ZrO2 in the polar orthorhombic Pca2_1 structure with Ca replacing 3.12% of the cations and O vacancies on 1.56% (compensating) and 3.12% (uncompensated) of the O sites, σ = 0, Zr31CaO61 SQS (one configuration), monodomain, direction 1 = longest axis, direction 3 = +P defined from the fluorite structure | PBEsol (remark: not checked against measurements) | e33 -1.78 C/m2 | e31 -0.94 C/m2 | e32 -1.62 C/m2 | e15 -0.12 C/m2 | e24 0.72 C/m2